Computed values

r2SCAN gives monoclinic BaLu$_{2}$F$_{8}$ in C2/m, monoclinic an average net Bader charge per Ba atom of 1.75 e, an average net Bader charge per Lu atom of 2.38 e and an average net Bader charge per F atom of -0.81 e.

r2SCAN predicts that AuBiAs in P3m1 has an average net Bader charge per Au atom of -0.47 e, an average net Bader charge per Bi atom of 0.67 e and an average net Bader charge per As atom of -0.20 e.

r2SCAN gives tetragonal La$_{5}$Ru$_{2}$Ag in I4/mcm, tetragonal an average net Bader charge per La atom of 1.00 e, an average net Bader charge per Ru atom of -1.73 e and an average net Bader charge per Ag atom of -1.53 e.

r2SCAN gives orthorhombic TiV$_{4}$Ga in Cmmm, orthorhombic an average net Bader charge per Ti atom of 0.89 e, an average net Bader charge per V atom of 0.05 e and an average net Bader charge per Ga atom of -1.07 e.

r2SCAN+rVV10 gives triclinic AsPS$_{4}$ in P$\bar{1}$, triclinic an average net Bader charge per As atom of 0.96 e, an average net Bader charge per P atom of 1.63 e and an average net Bader charge per S atom of -0.65 e.

r2SCAN predicts that rhombohedral Ni$_{3}$Be$_{2}$Si$_{2}$ in R3m, rhombohedral has an average net Bader charge per Ni atom of -1.20 e, an average net Bader charge per Be atom of 1.58 e and an average net Bader charge per Si atom of 0.23 e.

r2SCAN gives Pd6PtIn in C2/m an average net Bader charge per Pd atom of -0.11 e, an average net Bader charge per Pt atom of -0.24 e and an average net Bader charge per In atom of 0.87 e.

r2SCAN+U gives tetragonal NaPuF$_{4}$ in P4/mmm, tetragonal an average net Bader charge per Na atom of 0.92 e, an average net Bader charge per Pu atom of 2.33 e and an average net Bader charge per F atom of -0.81 e.

r2SCAN gives HoMn2Ge2 in I4/mmm an average net Bader charge per Ho atom of 1.62 e, an average net Bader charge per Mn atom of 0.39 e and an average net Bader charge per Ge atom of -1.20 e.

r2SCAN+rVV10 gives cubic La$_{3}$Bi in Pm$\bar{3}$m, cubic an average net Bader charge per La atom of 0.56 e and an average net Bader charge per Bi atom of -1.68 e.

r2SCAN predicts that orthorhombic La$_{2}$MnNiGe$_{4}$ in Amm2, orthorhombic has an average net Bader charge per La atom of 1.50 e, an average net Bader charge per Mn atom of 0.31 e, an average net Bader charge per Ni atom of -0.38 e and an average net Bader charge per Ge atom of -0.73 e.

r2SCAN gives monoclinic ZrRuZn$_{11}$ in C2/m, monoclinic an average net Bader charge per Zr atom of 1.51 e, an average net Bader charge per Ru atom of -0.86 e and an average net Bader charge per Zn atom of -0.06 e.